DFT results

- rhombohedral Ga3Pd4Ge (R3, #146), V_Pd^{0} defect (next to 5 Ga, 2 Ge and 6 Pd), 32-atom host supercell, chemical potentials taken from the elemental phases: HSE06 (remark: doubtful: it includes the strain energy of another functional's geometry) ΔEf 1.87 eV
- rhombohedral La8GeSe4S3 (R-3m, #166), Ge_i^{0} defect, 32-atom host supercell, chemical potentials taken from the elemental phases: r2SCAN+D3(BJ) ΔEf 2.44 eV
- tetragonal PtMo2Nb (P42/mmc, #131), V_Mo^{0} defect, 32-atom host supercell, chemical potentials taken from the elemental phases: r2SCAN ΔEf 2.28 eV
- orthorhombic Ga3InN4 (Pmm2, #25), Ga_In^{0} defect, 32-atom host supercell, chemical potentials taken from the elemental phases: MS2 (remark: doubtful: it includes the strain energy of another functional's geometry) ΔEf -1.23 eV
- tetragonal AlPtW (I-4m2, #119), C_i^{0} defect, 24-atom host supercell, chemical potentials taken from the elemental phases: MACE-MPA-0 (machine-learned potential) ΔEf 0.67 eV
- hexagonal Al3Zn4 (P63/m, #176), V_Zn^{0} defect (next to 3 Al and 9 Zn), 28-atom cell, Al-rich growth conditions: PBEsol (remark: doubtful) ΔEf 0.29 eV
- monoclinic Zn5Au2Ir (C2/m, #12), Zn_Au^{0} defect, 32-atom host supercell, chemical potentials taken from the elemental phases: MACE-MPA-0 (machine-learned potential) ΔEf 0.16 eV
- tetragonal InIr2Sr2Si (P4mm, #99), Ir_In^{0} defect, 24-atom host supercell, chemical potentials taken from the elemental phases: LDA (remark: doubtful: it includes the strain energy of another functional's geometry) ΔEf 1.62 eV
- rhombohedral AlGa3P3Sb (R3m, #160), V_Sb^{0} defect, 32-atom host supercell, chemical potentials taken from the elemental phases: HSE06 (remark: doubtful: it includes the strain energy of another functional's geometry) ΔEf 2.20 eV
- triclinic Sn5Ge3Si4 (P1, #1), V_Si^{0} defect (next to 2 Ge, 1 Si and 1 Sn), 24-atom host supercell, chemical potentials taken from the elemental phases: r2SCAN (remark: doubtful) ΔEf 1.31 eV
- orthorhombic InAuTe2 (Pbcn, #60), V_Au^{0} defect, 32-atom host supercell, chemical potentials taken from the elemental phases: r2SCAN+D3(BJ) (remark: doubtful) ΔEf 0.63 eV
- TaNbPt14 (P4/mmm), neutral Pt vacancy (site 5 of 5), 32-atom cell, from the pure elements: OFR2 (remark: doubtful: it includes the strain energy of another functional's geometry) ΔEf 1.60 eV
- trigonal AlGa2N2P (P3m1, #156), V_Ga^{0} defect (next to 1 N), 24-atom host supercell, chemical potentials taken from the elemental phases: HSE06 (remark: doubtful: it includes the strain energy of another functional's geometry) ΔEf 1.47 eV
- tetragonal ZrGe5N8 (I-4, #82), V_Ge^{0} defect (site 1 of 2), 28-atom host supercell, chemical potentials taken from the elemental phases: PET-OMat-S (machine-learned potential) ΔEf 7.34 eV
- LaAgSeTe (R-3m), neutral Ag vacancy, 32-atom cell, from the pure elements: r2SCAN ΔEf 0.75 eV
- cubic Bi3Zr4 (I-43d, #220), V_Bi^{0} defect, 28-atom cell, Zr-rich growth conditions: r2SCAN+SOC (remark: doubtful: it includes the strain energy of another functional's geometry) ΔEf 0.89 eV
- tetragonal Pb2SeTe (I41/amd, #141), Se_Pb^{0} defect, 32-atom host supercell, chemical potentials taken from the elemental phases: LDA (remark: doubtful: it includes the strain energy of another functional's geometry) ΔEf 1.89 eV
- monoclinic V3HfO8 (Cm, #8), v_V^{0} defect (site 1 of 3), 36-atom host supercell, chemical potentials taken from the elemental phases: r2SCAN (remark: doubtful) ΔEf 4.61 eV
- monoclinic InLa4Cl5 (C2/m, #12), V_La^{0} defect (next to 5 Cl and 1 In), 30-atom host supercell, chemical potentials taken from the elemental phases: TM (remark: doubtful: it includes the strain energy of another functional's geometry) ΔEf 1.24 eV
- La2Rh3ZnGe4 (P-4m2), neutral Zn-on-Rh antisite (4-fold site), 30-atom cell, from the pure elements: BEEF-vdW (remark: doubtful: it includes the strain energy of another functional's geometry) ΔEf 0.42 eV
- B3P2Sb (P3m1), neutral B-on-P antisite (site 4 of 4), 48-atom cell, from the pure elements: AM05 (remark: doubtful: it includes the strain energy of another functional's geometry) ΔEf 2.83 eV
- In3Ga2AlAs6 (Pm), neutral In vacancy (site 1 of 3), 24-atom cell, from the pure elements: rMS-RPBEl (remark: doubtful: it includes the strain energy of another functional's geometry) ΔEf 2.82 eV
- monoclinic Zn7MgO8 (C2/m, #12), V_O^{0} defect (site 2 of 4), 48-atom host supercell, chemical potentials taken from the elemental phases: r2SCAN+rVV10 ΔEf 5.08 eV
- rhombohedral Ti2SbTe2 (R-3m, #166), Te_i^{0} defect, 35-atom host supercell, chemical potentials taken from the elemental phases: HSE06+D3(BJ) (remark: doubtful: it includes the strain energy of another functional's geometry) ΔEf 1.02 eV